First-principles data

compound & system & functional & remark & energy of solution at the energetically preferred site (w.r.t. the free gas, negative means bound, median of 5 model cells) [eV] \\
\hline
non-crystalline SiO2 & one CO2 molecule & rev-vdW-DF2 on r²SCAN+rVV10 geometries & not checked against measurements; a learned potential made the glass & -0.41 \\